| formula | space group | system | method | remark | highest zone-center phonon frequency [cm-1] | measured |
|---|---|---|---|---|---|---|
| Hf2Ti2O | P4/mmm, no. 123 | +1% [110] uniaxial strain | DFT-PBEsol | without LO-TO splitting | 497 | - |
| Nb4N2SnS | P-6m2, no. 187 | - | PET-OMat-S (machine-learned potential) | without LO-TO splitting | 494 | - |
| R-phase bismuth ferrite | - | -1.5% strain along [0001], no Poisson relaxation | DFT-PBEsol | without LO-TO splitting | 569 | unstrained BiFeO3 (rhombohedral R3c): highest zone-centre phonon 525 cm⁻¹ (bulk sample, E mode, Raman spectroscopy) |
| Sc6SiGeC2 | Fm-3m, no. 225 | - | SevenNet-0 (machine-learned potential) | without LO-TO splitting | 569 | - |
| Nb3Pd | Pm-3n, no. 223 | - | optPBE-vdW | without LO-TO splitting | 236 | - |
| VPt2 | Cmcm | - | DFT-PBEsol | without LO-TO splitting | 226 | - |
| In3GaB2Sb6 | P3m1 | - | PET-OMat-S+D3(BJ) (machine-learned potential) | without LO-TO splitting | 557 | - |
| Nb2Ni4Al3Ge3 | I4/mmm | at 5 GPa | DFT-PBEsol | without LO-TO splitting | 346 | - |
| Cs2Ba2AsSb | P4mm, no. 99 | at a pressure of 0.5 GPa | r2SCAN+D4 | without LO-TO splitting | 122 | - |
| CuGeBiTe | R3m, no. 160 | - | SevenNet-0 (machine-learned potential) | without LO-TO splitting | 186 | - |
| Ga7As4Sb3 | R3m, no. 160 | at a pressure of 4 GPa | DFT (r2SCAN) | without LO-TO splitting | 281 | - |
| V2Te | P4/nmm, no. 129 | - | vdW-DF3-opt1 | without LO-TO splitting | 307 | - |